Simulation summary

We ran r2SCAN+rVV10 on an orthorhombic Si2N2O (110)/ferroelectric orthorhombic ZrO2 (110) junction, fit 3 and found that its work of separation is 2.49 J/m², its shortest distance across is 1.62 Å and its interface dipole is 1.70 eV.
We ran r2SCAN+rVV10 with HSE06 band edges on a Tl (0001) contact to 1L arsenene (remark: this method failed a lab check: a barrier's change between two contacts, against spectra) and found that its electron barrier is 0.557 eV and its hole barrier is 1.55 eV.
When a fluorite CaF2 (111)/orthorhombic Ca3SiO (110) junction, fit 3 is calculated with r2SCAN+rVV10, the work of separation is 0.627 J/m², the shortest distance across is 2.36 Å and the interface dipole is -0.699 eV.
We ran r2SCAN+rVV10 on a fcc Pb (111)/InSe (0001) [P-6m2] junction and found that its shortest distance across is 3.45 Å and its interface dipole is -0.513 eV.
We ran r2SCAN+rVV10 on Mo (110) deposited on SrO-terminated SrTiO3 (001) (remark: this method failed a lab check: a work of adhesion's change between two substrates) and found that its work of separation is 1.04 J/m², its work of adhesion (at most twice the metal's surface energy) is 1.04 J/m² and its contact angle is 134 degrees.
We ran r2SCAN+rVV10 with HSE06 band edges on F-43m ZnS(111)A on R-3m YOF(01-12), fit 3 and found that its valence offset (film less substrate) is 2.33 eV and its conduction offset (film less substrate) is -0.924 eV.
We ran a dielectric-dependent hybrid+SOC on β-Al0.25In0.5Ga1.25O3/β-Ga1.75Al0.25O3, strained to β-Ga2O3 (010) and found that its electron barrier from the first layer into the second is 0.536 eV, its theoretical first layer's gap is 4.58 eV and its theoretical second layer's gap is 5.24 eV.
When a B2 TbMg (100)/fcc Ag (100) junction is calculated with r2SCAN+rVV10, the work of separation is 2.18 J/m², the shortest distance across is 2.76 Å and the contact potential is -1.39 eV.
We ran r2SCAN+rVV10 on an orthorhombic FeAl3Si2 (001)/fcc Au (110) junction, fit 4 and found that its work of separation is 3.61 J/m², its shortest distance across is 2.44 Å and its contact potential is -0.486 eV.
When a cubic CsF (100)/cubic Ge (100) junction is calculated with r2SCAN+rVV10, the work of separation is 0.455 J/m², the shortest distance across is 2.45 Å and the interface dipole is -3.15 eV.
We ran r2SCAN+rVV10 on a tetragonal Ba4As2O (001)/4H SiC (11-20) junction and found that its work of separation is 1.44 J/m², its shortest distance across is 2.50 Å and its interface dipole is -2.31 eV.
When a cubic ScSb (100)/pyrite-type CuS2 (100) junction is calculated with r2SCAN+rVV10, the work of separation is 1.09 J/m², the shortest distance across is 2.61 Å and the contact potential is -1.03 eV.
When a film of fcc Pb (111) on h-YInO3 (11-20) is calculated with r2SCAN+rVV10 with HSE06 band edges (remark: this method failed a lab check: a barrier's change between two metals on one substrate), the electron barrier is 0.195 eV and the hole barrier is 3.38 eV.
When monoclinic La2SiO5 is calculated with DFT (r2SCAN), the net magnetic moment is 0.00 μB per atom.
We ran HSE06+SOC on Ge0.875Sn0.125/Si0.21875Ge0.6875Sn0.09375 on Ge(001) and found that its electron barrier from the first layer into the second is 0.120 eV, its hole barrier from the first layer into the second is 0.249 eV and its theoretical second layer's gap is 0.753 eV.
When a film of Ho on AlP (110) is calculated with DFT (r2SCAN), the interface energy is -1.18 J/m².